{"formula": "tetragonal Fr₃KSe₂", "sg": "P-4m2", "xc": "r2SCAN+rVV10", "hole effective mass in the ab plane [m_0]": 2.6, "mh* along c [m_0]": 1.5}